Calculated properties

compound & space group & method & calculated band gap [eV] \\
\hline
RbLiZnO₂ & I4̄m2, #119 & HSE06 hybrid DFT & 3.93 \\
magnesium sulfide & R3m, #160 & DD-RSH-CAM & 5.39 \\